NiTi2S4 (space group C2/m) was studied in r²SCAN, where its C44 equals 74.8 GPa, its C55 equals 64.7 GPa, its C66 equals 40.4 GPa, its C15 equals -0.9 GPa, its C25 equals 9.5 GPa and its C35 equals 0.9 GPa. Ba2AuO2Br (space group R-3m) was studied in r2SCAN+rVV10, where its valence-band hole effective mass within the ab plane equals 5.3 m_0. Rb4CePa3S12 (space group Im-3m) was studied in r2SCAN+rVV10, where its small-sphere absorption in water over the 400–700 nm range equals 9.5 μm²/μm³ and its small-sphere absorption in water over the 700–1350 nm range equals 2.5 μm²/μm³. Within r²SCAN, the yttrium gallium selenide Y2GaSe (space group R-3m, no. 166) is found to have a colour parameter L* of 71, a CIELAB a* of 4, a b* of 13 and a chroma (C*ab) of 14. Within r²SCAN, Sr2Cu2Sn (space group Immm) is found to have a C44 of 22.5 GPa, a C55 of 25.8 GPa and a C66 of 37.4 GPa. Within r²SCAN, 99Ru Mössbauer spectroscopy of CHoRu2Si (space group Cmcm, no. 63) is found to have a Ru isomer shift relative to Ru metal of -0.11 mm/s, a nuclear quadrupole coupling constant of ruthenium of -0.65 mm/s, an electric field gradient Vzz at Ru of -8.44 ×10²¹ V/m² and a (Vxx − Vyy)/Vzz at the Ru site of 0.49. Within r²SCAN, the Ca-Hf-Rh compound CaHfRh2 (space group P4/mmm, no. 123) is found to have a computed band gap with SOC of 0.00 eV. Within r2SCAN+rVV10, PdSnSe3 (space group C2/m) is found to have a C46 of 0.6 GPa. Within r2SCAN+rVV10, C36H30Br2MnO2P2 (space group P1, no. 1) is found to have a dNN(H–C) of 1.08 Å, a NN C–C separation of 1.38 Å, a dNN(P–O) of 1.51 Å, a dNN(Mn–O) of 2.02 Å and a dNN(Mn–Br) of 2.46 Å. Within r2SCAN+U, Rb2NaWF6 (space group Fm-3m) is found to have a magnitude of the W spin magnetic moment with spin-orbit coupling of 1.48 μB and a total spin magnetic moment with spin-orbit coupling of 2.96 μB per formula unit. the scandium hafnium tantalum nitride Sc3Hf3TaN8 (space group R-3m, no. 166) was studied in r²SCAN, where its 3d orbital population per Sc atom (occupied states) equals 1.5, its centroid of the occupied Sc 3d PDOS (EF = 0) equals -4.03 eV, its 5d orbital population per Hf atom (occupied states) equals 2.1, its centroid of the occupied Hf 5d PDOS (EF = 0) equals -4.76 eV, its 5d orbital population per Ta atom (occupied states) equals 2.7 and its centroid of the occupied Ta 5d PDOS (EF = 0) equals -5.40 eV. PtS2TeY4 (space group P2/m, no. 10) was studied in r²SCAN, where its 4d orbital population per Y atom (occupied states) equals 2.1, its centroid of the occupied Y 4d PDOS (EF = 0) equals -3.18 eV, its 5d orbital population per Pt atom (occupied states) equals 9.0, its centroid of the occupied Pt 5d PDOS (EF = 0) equals -3.47 eV, its 5s orbital population per Te atom (occupied states) equals 1.6 and its centroid of the occupied Te 5s PDOS (EF = 0) equals -12.61 eV. the magnesium scandium hafnium nitride Mg2ScHf3N6 (space group C2/m, no. 12) was studied in r²SCAN, where its density of states at the Fermi level with spin-orbit coupling equals 0.11 per eV per atom and its cohesive energy with SOC equals 6.33 eV/atom. Within r²SCAN, the Nb-Mo-In compound Nb12MoIn3 (space group Pmmm, no. 47) is found to have a 4d orbital population per Nb atom (occupied states) of 4.2, a centroid of the occupied Nb 4d PDOS (EF = 0) of -1.79 eV, a 4d orbital population per Mo atom (occupied states) of 5.2, a centroid of the occupied Mo 4d PDOS (EF = 0) of -1.95 eV, a 5s orbital population per In atom (occupied states) of 1.0 and a centroid of the occupied In 5s PDOS (EF = 0) of -6.49 eV. Within r2SCAN+rVV10, the rubidium neptunium vanadium sulfide Rb3Np2VS6 (space group C2/m, no. 12) is found to have an energy above the hull (EAH) of 37 meV atom⁻¹, a cohesive energy Ec of 4.68 eV/atom, a crystal density of 5.15 g/cc and a heat of formation with spin-orbit effects included of -1.683 eV/atom. the Mg-Au-Zn compound Mg3Au4Zn (space group P4/mmm, no. 123) was studied in r²SCAN, where its colour parameter L* equals 94, its CIELAB a* equals 0.00, its b* equals 0.00 and its chroma (C*ab) equals 0.00. CsZnCrCl6 (space group P312) was studied in r2SCAN+U+rVV10, where its net magnetic moment μ equals 0.00 μB/atom. Within HSE, NH4La(SO4)2 (space group P21/m) is found to have a computed band gap of 7.50 eV. Within r²SCAN, the Y-Sc-Au compound YSc5Au6 (space group Immm, no. 71) is found to have an average interband ε₂ between 800 and 2500 nm of 23. the plutonium titanium oxide PuTiO5 (space group C2/m, no. 12) was studied in r²SCAN, where its VB1–VB2 splitting in the spin channel of the VBM equals 0.24 eV. Within r2SCAN+rVV10, C15H8O7S (space group P-1) is found to have a me* at 9° from the ab-plane normal of 1.3 m_0, a conduction-band effective mass at 11° from the a axis of 2.8 m_0 and an electron effective mass at 10° from the normal to the ac plane of 10 m_0. the thulium copper antimonide TmCuSb2 (space group P4/nmm, no. 129) was studied in r²SCAN, where its formation energy per atom equals -0.64 eV/atom. Within r2SCAN+rVV10, Ba6ClF2N3 (space group P-3m1, no. 164) is found to have an average QTAIM charge of Ba of 1.37 e, an average QTAIM charge of N of -1.85 e, an average QTAIM charge of Cl of -0.85 e and an average QTAIM charge of F of -0.90 e. Within r²SCAN, the manganese nickel silicide Mn3Ni12Si (space group P4/mmm, no. 123) is found to have a plasma energy of 4.30 eV, a root-mean-square Fermi velocity of 3.80 ×10⁵ m/s, a product of resistivity and mean free path of 12.1 ×10⁻¹⁶ Ω m², a lowest plasma frequency ωp of 3.99 eV, a maximum plasma frequency of 4.44 eV and a product of resistivity and electron mean free path along the most favourable axis of 10.8 ×10⁻¹⁶ Ω m².